LDA (VWN) run on Cr-Au compound CrAu₄ (I4/m), spins parallel finished: calculated bandgap = 0.00 eV
rMS-RPBEl run on Mg-Dy compound Mg₃Dy (Fm3̄m) (remark: not the ground state) finished: calculated bandgap = 0.00 eV
DFT-r2SCAN run on Ni-Cu-Al compound NiCuAl₂ (Cmme) finished: mean atomic volume = 12.4 Å³/atom
MS2 run on Pb₂CSn (Ama2), +1.5% biaxial strain in the (001) plane finished: DOS within ~0.2 eV of EF = 0.326 states/eV per atom
DFT-PBEsol run on Fe-Pd-Cu compound FePdCu₂ (I4̄m2), spins up-up-down finished: magnetic moment per atom = 0.28 μB/atom
DFT-r2SCAN run on yttrium hafnium titanium oxide (Y₄Hf₃Ti₃O₁₈) (Cm) (remark: doubtful) finished: me* = 1.26 m0
mBEEF run on trirutile Ta₂VO₆ (remark: not the ground state) finished: maximum site-projected spin moment = 2.522 μ_B
MACE-MPA-0 (machine-learned potential) run on Na₆PO₅Br (F4̄3m) finished: mean atomic volume = 16.6 Å³/atom